Simulation summary

Q: What does r²SCAN+rVV10 give for a free-standing (001) film of 12 cation layers cut from polar orthorhombic (Pca21) Hf0.5Zr0.5O2 (polar axis c, Hf and Zr in alternate planes, bare, faces named by its polarization as cut) (remark: not checked against measurements)?
A: The energy of the parent bulk crystal relative to the bulk monoclinic (P21/c) phase is 39.3 meV per cation.